DFT results

NbTiSiGe3 (space group C2) / DFT (PBEsol) / density of states within about 0.2 eV of the Fermi level: 0.323 states/eV per atom / shear modulus (Hill average): 108.0 GPa / Young's modulus (Hill average): 260.5 GPa / Drude plasma energy (mean over directions): 4.186 eV / resistivity times mean free path, ρλ (mean over directions): 19.34 10⁻¹⁶ Ω m² / Poisson's ratio (Hill average): 0.206
Zn2ZrO4 (space group Imma, orthorhombic) / DFT (PBEsol) (remark: without LO-TO splitting) / highest zone-center phonon frequency: 655 cm⁻¹
AgCu2Pt (space group Ama2, orthorhombic) / PET-MAD-S 1.6 (machine-learned potential) (remark: without LO-TO splitting) / highest zone-center phonon frequency: 220 cm⁻¹
Ga3P2As (space group I-4m2, tetragonal), (001) in-plane biaxial strain of -1% / DD-r²SCANH / calculated band gap: 2.05 eV
BaRu2GeP (space group I4mm, tetragonal) / PET-OMat-S (machine-learned potential) / lowest optical phonon at the zone centre (negative if imaginary): 82.33 cm⁻¹
Sn2PtS4Se2 (space group C2/m) / rVV10 / volume: 23.4 Å³ per atom
Ca2Pt3Cu (space group R-3m, rhombohedral) / r2SCAN meta-GGA / lattice constant a: 5.476 Å / lattice constant c: 12.49 Å / density: 11.20 g/cm³ / mean distance to the nearest neighbour: 2.755 Å
RuCoAl (space group Cmcm, orthorhombic) / HSE06 hybrid DFT / density of states within about 0.2 eV of the Fermi level: 0.288 states/eV per atom / spin polarisation near the Fermi level: -12.54 % / largest spin moment on one atom: 2.297 μB
MgZnAl (space group F-43m, cubic) / r2SCAN meta-GGA / lowest optical phonon at the zone centre (negative if imaginary): 222.6 cm⁻¹ / electron-phonon coupling constant λ: 0.313 / electrons' mean free path at 300 K: 18.48 nm
Si4GeSn3 (space group Cmm2, orthorhombic) / HSE06 hybrid DFT / lowest optical phonon at the zone centre (negative if imaginary): 63.39 cm⁻¹
PdNi3Si4 (space group Amm2, orthorhombic), (100) in-plane biaxial strain of -1% / HSE12s / calculated band gap: 0.00 eV
ZnSiO3 (space group R-3c, rhombohedral) / r2SCAN meta-GGA / calculated smallest direct gap: 3.499 eV
Cu2Ga (space group P-3m1) / MS-PBEl (remark: doubtful: this method may have relaxed the cell to another structure than the given one) / density of states within about 0.2 eV of the Fermi level: 0.192 states/eV per atom
Mn2PtSn (space group F-43m, cubic) / r2SCAN meta-GGA (remark: not the ground state) / volume: 16.6 Å³ per atom
Pb2SiGe3 (space group Cm, monoclinic), under an applied pressure of 6 GPa / DFT-LDA / density of states within about 0.2 eV of the Fermi level: 0.038 states/eV per atom
ZrSe3 (space group P21/m) / HSE03+SOC / calculated band gap: 0.80 eV [experiment: optical gap = 1.25 eV (ZrSe3 type)]
Pd7In (space group I4/mmm, tetragonal), uniaxial [100] strain of +3%, laterally clamped / r2SCAN meta-GGA / mean distance to the nearest neighbour: 2.790 Å / shortest distance from Pd to its first shell of neighbours: 2.780 Å / longest distance from Pd to its first shell of neighbours: 2.854 Å
BaAuZnIn (space group R3m, rhombohedral) / PET-OMAD-S (machine-learned potential) / bulk modulus: 45 GPa
In4AlN2P3 (space group R3m, rhombohedral) / HSE06 hybrid DFT / calculated band gap: 0.00 eV
Hf4Se7S (space group Cm, monoclinic) / DFT-LDA (remark: doubtful: it includes the strain energy of another functional's geometry) / formation energy: -1.35 eV per atom
Au2ZnGeTe4 (space group I-42m) / MACE-MPA-0 (machine-learned potential) / bulk modulus: 40 GPa
MgCN2 (space group P63/mmc, hexagonal), +6.75% shear deformation between [1-100] and [0001] / DFT-LDA / energy relative to the unstrained cell: 0.838 meV/atom / shear stress: 0.547 GPa
Mg3HfZr2N6 (space group C2/m, monoclinic) / r²SCAN+D3(BJ)-ATM / mean electronic relative permittivity: 7.527 / long-wavelength refractive index (mean over directions): 2.744
BaSr3Pd (space group Pm-3m, cubic) / WC / formation energy: -0.25 eV per atom